Computed values

A 2D sheet of GePH6F was studied in DFT (PBEsol) (remark: doubtful), where its hole effective mass mh* harmonically averaged over directions equals 5.202 m_e.